Computed values

otherwise H-terminated Si(110), band of the Si-H stretch of SiH bonded to three Si (3 modes per cell) at the reacting site before the step Cl* + H* → HCl(g) (at two bonded surface atoms (Si-Cl and Si-H)), 1.3 nm² cell | r²SCAN+rVV10 | intensity-weighted centroid of the harmonic frequencies 2165 cm⁻¹ | anharmonic frequency (Morse estimate) 2086 cm⁻¹ | harmonic frequency ω of the deuterated analog (D for H) 1557 cm⁻¹
α-cristobalite SiO2(101) surface with 4.9 single silanol groups per nm², band of the antisymmetric N-H stretch of NH2 bonded to Hf (one mode per cell) at the reacting site after the step O-HfCl3* + NH3 → O-HfCl2(NH2)* + HCl (earlier: HfCl4 binds at O-H and loses Cl as HCl), 1.6 nm² cell | rev-vdW-DF2 (remark: such values missed their lab check in r2SCAN+rVV10; the product may have lower forms) | harmonic wavenumber 3460 cm⁻¹